Simulation summary

formula	case	theory	remark	core-level Si 2p binding energy (from the Fermi level, calibrated to one measured line) [eV]
W(110)/m-HfO2(010)/W(110) stack with 5.6 extra O atoms per nm²	added Si atom (bonded to 3 O at 1.64 to 1.73 Å and 1 W at 2.68 Å; 2.0 Å into the monoclinic HfO2(010) from the electrode's outer plane) at Si on Hf's site (2.0 Å into the monoclinic HfO2(010) from the electrode's outer plane) in a stack	LAK ΔSCF on r²SCAN geometries	atoms' shifts narrowly missed their lab check; one small model of the interface; includes a wider rearrangement of the stack; the oxide's binding energies are probably too high	101.63